compound; symmetry; case; method; remark; result
Sr2CoCuP2; P-6m2; neutral P-on-Cu antisite, 24-atom cell; r2SCAN; doubtful; total magnetization of the cell 5.241 μ_B
TiSi2-type Ge2Ti; -; (001)-oriented surface, 8.7 Å film; LDA; -; average DOS within approximately ±0.2 eV of the Fermi level 0.942 states/eV per atom
tetragonal La2Ni3Si4Zn; P-4m2, No. 115; neutral silicon monovacancy (VSi) (site 3 of 3), 30-atom cell, from the pure elements; MACE-MPA-0 (machine-learned potential); -; formation enthalpy 2.00 eV
cubic Co2GaV; Fm-3m, No. 225; substitutional iridium impurity at the cobalt site (Ir(Co)), 12.5% Ir; r2SCAN; -; "cell length a 5.775 Å; ⟨dNN⟩ (dopant site, 8-fold coordination) 2.552 Å; relative change in mean atomic volume 3.037 %"
PtPd5GeSi2; Amm2; -; r2SCAN; -; E_form -0.63 eV atom⁻¹
orthorhombic CuIrZn6; Pmm2, No. 25; substitutional lithium impurity at the zinc site (LiZn) (site 1 of 4), 1 in 24; HSE06; -; average DOS within approximately ±0.4 eV of the Fermi level 0.249 states/eV per atom
orthorhombic Br3Cl3K2S; Fmm2, No. 42; -; MS0; -; calculated bandgap 1.79 eV
monoclinic BiPSr2Zn; P2_1/m, No. 11; -; PBEsol; doubtful: the gap is so narrow that the bands may be inverted; electron band mass 0.52 mₑ
tetragonal F6HgNaRb2; I4/m, No. 87; (100)-oriented surface, 6.1 Å film; r2SCAN+SOC; -; vacuum work function 7.31 eV
monoclinic S3TiV; P2_1/m, No. 11; -; WC; -; average DOS within approximately ±0.2 eV of the Fermi level 0.583 states/eV per atom
monoclinic S2Y; P2_1/c, No. 14; (001)-oriented surface, 15.4 Å film; TM; doubtful: it includes the strain energy of another functional's geometry; E_surf 0.96 J/m^2
tetragonal ordered Si0.5Ge0.5; P4_122, No. 91; substitutional antimony impurity at the silicon site (SbSi), 1 in 32; r2SCAN; doubtful; substitutional energy 0.95 eV
monoclinic AuCs2CuSe2; C2/m, No. 12; neutral gold-on-cesium antisite defect (AuCs), 36-atom cell; PBEsol; -; "average displacement of first-nearest-neighbor atoms away from the defect site -0.015 Å; largest host-atom relaxation distance 0.697 Å"
tetragonal K2MoRbSe4; I-42m, No. 121; -; PBEsol; -; magnetic moment per atom 0.11 μ_B/atom
trigonal Al6CuNiTi4; P-3m1, No. 164; -; PBEsol+DMFT; -; "maximum dynamically screened moment of a d shell in the paramagnetic state 0.404 μ_B; largest unscreened (instantaneous) d-shell local moment 1.688 μ_B; quasiparticle mass enhancement factor m*/mb 1.326"
rhombohedral CuO6Pd3; R3, No. 146; -; PBEsol; -; average DOS within approximately ±0.4 eV of the Fermi level 0.538 states/eV per atom